Computed values

monoclinic ZrO2 (space group P21/c), N on O's site next to a vacancy of O, charge 0, spin 1/2, on the O site with 4 Zr at a mean 2.21 Å and the O site with 3 Zr at a mean 2.09 Å, about C1 symmetry, nucleus: Zr with 6 O at 2.04 to 2.27 Å, with the most spin; PBEsol on HSE06 geometries (remark: hardly checked against measurements for such a metal; much of the isotropic part may be the PAW potential's error; the isotropic part is numerically unsure by about 3 MHz; the orbital term is left out, and may be large; the isotropic part lacks core polarization); isotropic ⁹¹Zr HFCC: -85.0 MHz